Calculated properties

We ran r2SCAN+rVV10 on TlPu3Br8 (R-3m) and found that its volume is 41 Å³ per atom.